Computed values

YbAuSb, (10-10) film, about 8 Å thick, with Ag for the outermost Au | DFT-r2SCAN | DOS near E_F (about ±0.2 eV) 0.111 states/eV per atom
F5 Mg1 Mo1 [C2/c, #15], Sc atom occupying a Mg lattice site, 1 in 4 | B3LYP (remark: not the ground state) | total spin magnetic moment of the cell 11 μ_B | maximum local spin moment 1.851 μ_B
NbMoN2 [P-6m2], neutral Nb vacancy, 36-atom cell | DFT-r2SCAN | DOS near E_F (about ±0.4 eV) 0.340 states/eV per atom
HfTa4CN3 [Cm] | DFT-PBEsol | volume per atom 11.8 Å^3/atom
Ta3AlC2 MAX phase, Cd atom occupying a Ta lattice site (3-fold site), 1 in 24 | DFT-r2SCAN | cell parameter a 3.099 angstrom | c 19.24 angstrom | avg. dopant–NN distance (3 neighbors) 2.531 angstrom | volume change per atom 0.981 %
ordered Ta0.2Nb0.8C [R-3m, #166] | DFT-PBEsol | DOS near E_F (about ±0.4 eV) 0.351 states/eV per atom
Ga1 Rh6 V1 [P4/mmm, #123], neutral Rh vacancy defect (next to 2 Ga, 8 Rh and 2 V), 32-atom cell, from the pure elements | optB88-vdW (remark: doubtful: it includes the strain energy of another functional's geometry) | formation enthalpy 1.83 eV
Bi5 S7 [C2/m, #12], neutral S vacancy defect (site 4 of 4), 36-atom cell | DFT-HSE06 | DOS near E_F (about ±0.4 eV) 0.055 states/eV per atom
ordered ZnTa1.5Nb0.5N4 [R-3m, #166] | DFT-r2SCAN | hole effective mass m_h* harmonically averaged over directions 0.311 m₀
Ag2 Pt3(001) slab [I4/mmm, #139], 10.1 Å film | DFT-PBEsol | DOS near E_F (about ±0.2 eV) 1.224 states/eV per atom
Cu1 Fe2 Hf3(110) slab [P4/mmm, #123], 10.9 Å film | DFT-PBEsol | calculated E_gap 0.00 eV
As1 S2 Sb2 [C2/m, #12], Ta atom occupying a Sb lattice site (5-fold site), 1 in 12 | r2SCAN+D3(BJ) | substitution energy E_sub -0.64 eV
Sc2AsTe [P63/mmc], (11-20) surface, 7.8 Å film | HSE12 | work function φ 3.70 eV
Np1 Sb2 Y1 [P4/mmm, #123] | MS1 | net magnetization 0.97 μB/atom
ordered Pb4Se1.5S1.5 [C2/m, #12] | optB86b-vdW | DOS near E_F (about ±0.4 eV) 0.355 states/eV per atom
Bi2 S1 Se2 [Cm, #8] | HSE06+D3(BJ) | calculated E_gap 1.14 eV
CaMnRuSi2 [I-4m2] | PBEsol+DMFT | largest long-lived d-shell local moment in the paramagnetic state 2.566 μ_B | largest instantaneous d-shell magnetic moment 2.963 μ_B
Hf2 P1 Se1 [R3m, #160], As atom occupying a P lattice site, 25% As | DFT-r2SCAN | cell parameter a 3.645 angstrom | c 19.81 angstrom | avg. dopant–NN distance (6 neighbors) 2.652 angstrom | volume change per atom 1.238 %
Bi1 Ca1 Mg2 P1 [P3m1, #156], Ag atom occupying a Mg lattice site (4-fold site), 1 in 18 | DFT-PBEsol | calculated widest gap in the density of states around E_F 0.483 eV | calculated E_LUMO − E_HOMO 0.000 eV
Ag1 Li1 O4 S1(100) slab [I-4, #82], 12.7 Å film | HSEsol | calculated E_gap 4.63 eV
Cu3 Se2 Tl1, (100)-oriented film, about 14 Å thick | DFT-PBEsol (remark: doubtful: the gap is so narrow that the bands may be crossed or inverted) | calculated E_gap 0.03 eV
FeRhCo2 [I-4m2], (100) surface, 7.2 Å film | DFT-r2SCAN | work function φ 4.46 eV
Ag2 Ca3 F8(100) slab [P2/m, #10], 20.0 Å film | DFT (LDA) (remark: doubtful: the result may owe much to the strain of another method's geometry) | ionisation energy 6.03 eV
Br1 H1 K2 O1(100) slab [P2_1/m, #11], 12.6 Å film | SG4 | ionisation energy 4.28 eV